{"formula": "Si3H", "case": "two-dimensional crystal, under an in-plane biaxial strain of +2%", "xc": "DFT-HSE06", "electron affinity (EA) [eV]": 3.69}